Simulation summary

Q: What does r2SCAN+rVV10 give for a surface Hf atom (bonded to 6 O, and to O of the adsorbate; 1.6 Å below the adsorbate-free surface's top heavy atom) beside intact adsorbed O3 on hydroxylated m-HfO₂(1̄11) slab with 2.3 singly coordinated and 2.3 bridge-bonded OH groups per nm² of surface (coverage 0.76 per nm²)?
A: The shortest bond length Hf-O is 2.03 Å, the longest bond length Hf-O is 2.21 Å and the bond length Hf-O (to the adsorbate) is 2.32 Å.